DFT results

r2SCAN predicts that Mg2TeSe [P4/mmm, No. 123] has an elastic shear modulus of 38.6 GPa, a modulus of elasticity of 94.5 GPa, a transverse contraction ratio of 0.22, a mass density of 4.50 g/cm³, a bulk modulus (K) of 56.7 GPa and an A^U of 0.00.

r2SCAN gives La3Ru2Sn2 [Immm] an electric field gradient Vzz at Ru of 15.0 ×10²¹ V/m², an asymmetry parameter of the electric field gradient at Ru of 0.41, an unsigned quadrupole coupling constant (QCC) of Ru of 167 MHz, a max. NQR freq. (Ru) of 48.7 MHz, an electric field gradient Vzz at Sn of -5.79 ×10²¹ V/m² and an asymmetry parameter of the electric field gradient at Sn of 0.64.

HSE06 gives C14H10Hg2S2 [P-1, No. 2] a computed lowest direct bandgap of 2.42 eV, a computed band gap in the presence of spin-orbit coupling of 2.35 eV and a computed minimum direct band gap with spin-orbit coupling of 2.41 eV.

r2SCAN gives In6Sc5Ca [Immm, No. 71] a plasma frequency of 3.04 eV, a vF,rms of 3.96 ×10⁵ m/s, a resistivity–mean free path product (ρλ) of 24.5 ×10⁻¹⁶ Ω m², a smallest intraband plasma frequency of 2.99 eV, a maximum plasma frequency of 3.06 eV and a figure of merit ρλ along the optimal transport axis of 22.9 ×10⁻¹⁶ Ω m².

r²SCAN+rVV10 gives TcAgH2F8 [P-1, No. 2] a Curie point temperature of 8.3 K, a mean-field ordering temperature of 14 K, a ΘCW of 14 K, a magnon bandwidth of 7.8 meV, a stiffness constant D in the magnon dispersion E = Dq² of 12 meV Å² and an exchange stiffness constant of 0.06 pJ/m.

r²SCAN+rVV10 gives AuBa2Te2F2 [P-4m2, No. 115] an average partial charge on barium by Bader partitioning of 1.57 e, an average partial charge on gold by Bader partitioning of -0.40 e, an average partial charge on tellurium by Bader partitioning of -0.50 e and an average partial charge on fluorine by Bader partitioning of -0.87 e.

r2SCAN gives TaSrBa2O6 [C2/m, No. 12] a mass density of 6.47 g/cm³.

r2SCAN predicts that AuCu2Rh [P4/mmm, No. 123] has an E_form of 0.04 eV per atom.

HSE06 predicts that AgCdInF6 [P42nm] has a computed energy band gap of 2.98 eV.

r2SCAN gives LaAg2F8 [I422] an electric field gradient Vzz at Ag of -16.1 ×10²¹ V/m², an asymmetry parameter of the electric field gradient at Ag of 0.10, an electric field gradient Vzz at La of -0.44 ×10²¹ V/m², an asymmetry parameter of the electric field gradient at La of 0.00, an unsigned quadrupole coupling constant (QCC) of La of 2.18 MHz and a max. NQR freq. (La) of 0.467 MHz.

r²SCAN+U predicts that Ba2YWO6 [P42/m] has a volume of 14.9 Å^3/atom.

r2SCAN predicts that Ca2ZrPd9 [P4/mmm] has a Re(ε) at 633 nm of 11 and an imaginary permittivity ε″ at 633 nm of 25.

r2SCAN gives CrRhPt2 [I-4m2] a volume of 14.4 Å^3/atom.

r²SCAN+rVV10 gives PaCs2I5Cl [I4mm, No. 107] a maximum spin moment within an atomic sphere of 0.94 μB.

r2SCAN predicts that NiCoSc2 [Fm-3m, No. 225] has a mean Sc Bader volume of 10.8 Å^3, a mean Co Bader volume of 20.5 Å^3 and a mean Ni Bader volume of 20.9 Å^3.

r2SCAN predicts that Ni9BaP5 [P6_3/mmc, No. 194] has an elastic shear modulus of 77.7 GPa, a modulus of elasticity of 202 GPa, a transverse contraction ratio of 0.30, a mass density of 6.96 g/cm³, a bulk modulus (K) of 170 GPa and an A^U of 0.09.

r2SCAN predicts that Al2Ca2SrGe2 [Immm, No. 71] has an imaginary part of the interband dielectric function at 0.5 eV of 0.62, an imaginary part of the interband dielectric function at 0.75 eV of 7.3, an imaginary part of the interband dielectric function at 1 eV of 9.0, an imaginary part of the interband dielectric function at 1.25 eV of 9.6, an imaginary part of the interband dielectric function at 1.5 eV of 9.1 and an imaginary part of the interband dielectric function at 2 eV of 15.

r2SCAN predicts that BiSn2Ag2 [P4/mbm, No. 127] has a bulk modulus K of 63 GPa.

r²SCAN+U predicts that CuSeO4 [C2/c, No. 15] has a computed lowest direct bandgap of 2.73 eV.

r2SCAN gives La2ZnTi3O10 [I-4m2] an energy separation ΔE to the next valence band of 0.00 eV.

r2SCAN gives RuYF6 [C2/m, No. 12] an electric field gradient Vzz at Y of -3.45 ×10²¹ V/m², an asymmetry parameter of the electric field gradient at Y of 0.17, an electric field gradient Vzz at Ru of -25.0 ×10²¹ V/m², an asymmetry parameter of the electric field gradient at Ru of 0.01, an unsigned quadrupole coupling constant (QCC) of Ru of 278 MHz and a max. NQR freq. (Ru) of 83.3 MHz.

r2SCAN gives SrCeTcN4 [P21/m] a Tc–N nearest-neighbor distance of 1.78 Å, a Ce–N nearest-neighbor distance of 2.42 Å and a Sr–N nearest-neighbor distance of 2.67 Å.

r2SCAN predicts that Ga4Pd4Ba3 [I-43m, No. 217] has a Re(ε) at 633 nm of -4.1 and an imaginary permittivity ε″ at 633 nm of 9.6.

r2SCAN predicts that Sc2CuSi [Amm2] has a plasma frequency of 2.65 eV, a vF,rms of 3.35 ×10⁵ m/s, a resistivity–mean free path product (ρλ) of 24.6 ×10⁻¹⁶ Ω m², a smallest intraband plasma frequency of 1.87 eV, a maximum plasma frequency of 3.68 eV and a figure of merit ρλ along the optimal transport axis of 13.7 ×10⁻¹⁶ Ω m².